## α-AlF3(01-12) at its fivefold site, reaction Al(HCOO)3* → Al vacancy + Al(HCOO)3(g) at a top Al atom (originally bonded to 5 F), 1.92 nm² cell
RPBE//r²SCAN+rVV10 results
remark: not checked against measurements; a state may be metastable
desorption energy of the etch product: 2.27 eV

## F-terminated m-HfO₂(1̄11) (18.3 F nm⁻²), reaction HfBr* + 3 F* → Hf vacancy + HfF3Br(g) at a top Hf atom (originally bonded to already come out onto the surface, 6.3 Å from its site, and has 6 F), rebuilt surface, 1.31 nm² simulation cell
ωB97M-V//r²SCAN+rVV10 results
remark: not checked against measurements; the surface has many rebuilt forms, and lower ones may exist; the surface is metastable, as it has a lower form
desorption energy of the etch product: 3.15 eV